## SnGe2O6 [P-31m, trigonal]
HSE06 results
magnetic moment per atom: 0.00 μ_B/atom

## Na3Li5Si2O8 [I41]
r2SCAN results
magnetic moment per atom: 0.00 μ_B/atom

## Cs2ThCl6 [Fm-3m]
r2SCAN+rVV10 results
magnetic moment per atom: 0.00 μ_B/atom

## Hg3Ga2Te5I2 [Amm2, orthorhombic]
r2SCAN+rVV10 results
magnetic moment per atom: 0.00 μ_B/atom